DFT results

Ta2NiRuSn2 (space group I-42d) / r2SCAN meta-GGA / root mean square atomic displacement (Ta, ∥ c, 298 K) 0.059 Å / rms thermal displacement of Ta atoms normal to the c axis at 298 K 0.059 Å / root mean square atomic displacement (Ni, ∥ c, 298 K) 0.065 Å / rms thermal displacement of Ni atoms normal to the c axis at 298 K 0.065 Å / root mean square atomic displacement (Ru, ∥ c, 298 K) 0.057 Å / rms thermal displacement of Ru atoms normal to the c axis at 298 K 0.056 Å
K2AgCaBr5 (space group Cmc21) / r2SCAN+rVV10 / r.m.s. amplitude of vibration of potassium parallel to the a axis at 298 K 0.163 Å / rms displacement of K along the b axis at 298 K 0.168 Å / root mean square atomic displacement (K, ∥ c, 298 K) 0.206 Å / r.m.s. amplitude of vibration of silver parallel to the a axis at 298 K 0.237 Å / rms displacement of Ag along the b axis at 298 K 0.351 Å / root mean square atomic displacement (Ag, ∥ c, 298 K) 0.237 Å
TaNdO4 (space group P2/c) / r2SCAN meta-GGA / r.m.s. amplitude of vibration of neodymium parallel to the a axis at 298 K 0.062 Å / rms displacement of Nd along the b axis at 298 K 0.063 Å / root mean square atomic displacement (Nd, ∥ c, 298 K) 0.061 Å / r.m.s. amplitude of vibration of tantalum parallel to the a axis at 298 K 0.058 Å / rms displacement of Ta along the b axis at 298 K 0.060 Å / root mean square atomic displacement (Ta, ∥ c, 298 K) 0.053 Å
VCa5O6 (space group C2/m) / r2SCAN+U / r.m.s. amplitude of vibration of oxygen parallel to the a axis at 298 K 0.075 Å / rms displacement of O along the b axis at 298 K 0.075 Å / root mean square atomic displacement (O, ∥ c, 298 K) 0.075 Å
ZnLaPO (space group R-3m) / r2SCAN meta-GGA / root mean square atomic displacement (O, ∥ c, 298 K) 0.083 Å / rms thermal displacement of O atoms normal to the c axis at 298 K 0.086 Å
MgB12C2 (space group C2/c) / r2SCAN meta-GGA / r.m.s. amplitude of vibration of carbon parallel to the a axis at 298 K 0.052 Å / rms displacement of C along the b axis at 298 K 0.051 Å / root mean square atomic displacement (C, ∥ c, 298 K) 0.052 Å
orthorhombic VSmO3 / r2SCAN+U / r.m.s. amplitude of vibration of samarium parallel to the a axis at 298 K 0.064 Å / rms displacement of Sm along the b axis at 298 K 0.066 Å / root mean square atomic displacement (Sm, ∥ c, 298 K) 0.069 Å / r.m.s. amplitude of vibration of vanadium parallel to the a axis at 298 K 0.056 Å / rms displacement of V along the b axis at 298 K 0.056 Å / root mean square atomic displacement (V, ∥ c, 298 K) 0.057 Å
In4GeSb2Te (space group I-42m) / r2SCAN+rVV10 / root mean square atomic displacement (In, ∥ c, 298 K) 0.129 Å / rms thermal displacement of In atoms normal to the c axis at 298 K 0.129 Å / root mean square atomic displacement (Ge, ∥ c, 298 K) 0.119 Å / rms thermal displacement of Ge atoms normal to the c axis at 298 K 0.122 Å / root mean square atomic displacement (Sb, ∥ c, 298 K) 0.117 Å / rms thermal displacement of Sb atoms normal to the c axis at 298 K 0.118 Å
ZnPr2BaS5 (space group I4/mcm) / r2SCAN meta-GGA / root mean square atomic displacement (S, ∥ c, 298 K) 0.100 Å / rms thermal displacement of S atoms normal to the c axis at 298 K 0.104 Å
NiY2BaO5 (space group Immm) / r2SCAN+U / r.m.s. amplitude of vibration of nickel parallel to the a axis at 298 K 0.050 Å / rms displacement of Ni along the b axis at 298 K 0.088 Å / root mean square atomic displacement (Ni, ∥ c, 298 K) 0.076 Å / r.m.s. amplitude of vibration of oxygen parallel to the a axis at 298 K 0.086 Å / rms displacement of O along the b axis at 298 K 0.094 Å / root mean square atomic displacement (O, ∥ c, 298 K) 0.083 Å
MgFeVP4O14 (space group P1) / r2SCAN+U / r.m.s. amplitude of vibration of vanadium parallel to the a axis at 298 K 0.067 Å / rms displacement of V along the b axis at 298 K 0.074 Å / root mean square atomic displacement (V, ∥ c, 298 K) 0.070 Å / r.m.s. amplitude of vibration of phosphorus parallel to the a axis at 298 K 0.071 Å / rms displacement of P along the b axis at 298 K 0.073 Å / root mean square atomic displacement (P, ∥ c, 298 K) 0.075 Å
FeLaN2 (space group P3121) / r2SCAN meta-GGA / root mean square atomic displacement (La, ∥ c, 298 K) 0.071 Å / rms thermal displacement of La atoms normal to the c axis at 298 K 0.075 Å / root mean square atomic displacement (Fe, ∥ c, 298 K) 0.063 Å / rms thermal displacement of Fe atoms normal to the c axis at 298 K 0.065 Å / root mean square atomic displacement (N, ∥ c, 298 K) 0.083 Å / rms thermal displacement of N atoms normal to the c axis at 298 K 0.088 Å